First-principles data

compound; system; functional; d(Ti–O) at the TS (bond formed) [Å]; TS bond distance H-O, shorter of the two bonds formed in the reaction [Å]; TS bond distance H-O, longer of the two bonds formed in the reaction [Å]; transition-state interatomic distance of the O–H bond broken in the reaction, smaller of two values [Å]; TS bond length of the longer of the two O–H bonds that are cleaved [Å]; transition-state interatomic distance of the Ti–O bond broken in the reaction [Å]
anatase TiO₂(001) with a terminal hydroxyl coverage of 4.7 OH/nm²; "reaction O-Ti(OtBu)3* + H2O → O-Ti(OH)(OtBu)2* + tBuOH (co-reactant's ligand exchange; following O-H* + Ti(OtBu)4 → O-Ti(OtBu)3* + tBuOH; the grafted Ti is bonded to one O and one OH of the surface), periodic surface cell, 1.28 nm²"; r2SCAN+rVV10; 2.01; 0.99; 1.11; 1.31; 1.69; 2.15